DFT results

K2NiS2 (space group Immm) / DFT-r2SCAN / volume: 22.6 Å³/atom
Be2AlSbTe2 (space group Pmmm) / r2SCAN+rVV10 / volume: 31.0 Å³/atom
Na8TiAs4 (space group Fd-3m, #227) / DFT-r2SCAN / volume: 24.8 Å³/atom
Ti2V2O7 (space group C2/m, #12) / r2SCAN+U / volume: 12.1 Å³/atom